DFT results

Crystal & Space group & Case & Method & Remark & Result & observed \\
\hline
Zn$_{3}$CdO$_{4}$(010) slab & Cm & t$_{film}$ = 8.3 Å & GGA-PBE & - & valence band maximum below the vacuum level 5.92 eV & - \\
AlIn$_{2}$Sb$_{2}$As(100) slab & Imm2 & t$_{film}$ = 6.6 Å & HSE & - & calculated direct band gap 1.115 eV & - \\
chromium tantalate (CrTaO$_{4}$) & Cmmm & (100) surface plane, t$_{film}$ = 9.7 Å & GGA-PBEsol & - & mean nearest-neighbour distance 1.909 angstrom; height difference between the highest and lowest nuclei in the film 8.815 angstrom; shortest interatomic distance 1.813 angstrom & - \\
Sn$_{2}$RbKO$_{3}$ & R-3m & antimony substituting for tin ($\mathrm{Sb_{Sn}}$), 1 out of 8 & PET-OMat-S (machine-learned potential) & - & energy of substitution 0.70 eV & - \\
MnGe & P213 & (001) surface, 4.7 Å film & DFT-LDA & - & net spin moment 1.15 μB per atom & - \\
zinc-blende ZnO & - & - & GGA-PBE & - & unit-cell parameter a 4.629 angstrom; theoretical density 5.449 g/cm³; mean nearest-neighbour distance 2.004 angstrom; average distance d$_{avg}$ from Zn to the 4 nearest atoms 2.004 angstrom & a = 4.47 Å (zinc-blende); ZnO (zincite, P63mc): density 5.68 g/cm³ (specific gravity) \\
Fe5Co4Ni & P4/mmm & (110) surface, 5.9 Å film & WC & doubtful: it includes the strain energy of another functional's geometry & surface energy γ 2.81 J m⁻² & - \\
sudburyite (palladium antimonide) & P6$_{3}$/mmc & - & SevenNet-0 (machine-learned potential) & - & ΔH$_{f}$ -0.45 eV/atom & - \\
AlGaCu$_{2}$O$_{4}$ & P-3m1 & tin substituting for gallium ($\mathrm{Sn_{Ga}}$), 1 out of 4 & GGA-PBEsol & - & energy of substitution 2.90 eV & - \\
palladium (Pd) & - & - & PET-MAD-S 1.6 (machine-learned potential) & - & Voigt–Reuss–Hill shear modulus 39.28 GPa; VRH Young's modulus 109.6 GPa; second-order elastic constant C$_{11}$ 199.1 GPa; second-order elastic constant C$_{12}$ 161.7 GPa; second-order elastic constant C$_{44}$ 64.26 GPa; polycrystalline Poisson's ratio ν (Hill average) 0.395 & shear modulus 44.1 GPa (polycrystal, 293 K), Young's modulus 121 GPa (fcc, 293 K, dynamic), C11 234.1 GPa (fcc, 0 K), C12 176.1 GPa (fcc, 0 K), C44 71.37 GPa (single crystal, 293 K, ultrasonic), Poisson's ratio 0.39 (296 K, annealed) \\
Cs2Rb2Au7Sn2 & R3m & - & GGA-PBEsol & - & electronic density of states near the Fermi level (within about 0.4 eV) 0.256 states/eV per atom; formation energy referenced to the R-3m phases of Cs$_{4}$Au$_{7}$Sn$_{2}$ and Rb$_{4}$Au$_{7}$Sn$_{2}$ 0.630 meV per atom & - \\
Cd$_{3}$Mg$_{3}$SeTe$_{5}$ & P3m1 & antimony substituting for magnesium ($\mathrm{Sb_{Mg}}$) (site 2 of 3), 1 out of 9 & HSEsol & - & calculated HOMO-LUMO gap 0.000 eV; total magnetic moment per cell 0.994 μ_B; maximum local spin moment 0.216 μ_B & - \\